Computed values

Task: estimate the r²SCAN with spin-orbit coupling result for YSiAs2F13 in P1.
Answer: overall single-axis fraction of the CBM spin texture (r2SCAN) 69 % and r2SCAN VBM valley splitting 0.000 meV

Q: What does r²SCAN with spin-orbit coupling give for Cu3TaTe4 in P-43m, cubic?
A: The overall single-axis fraction of the CBM spin texture (r2SCAN) is 33 % and the r2SCAN VBM valley splitting is 0.000 meV.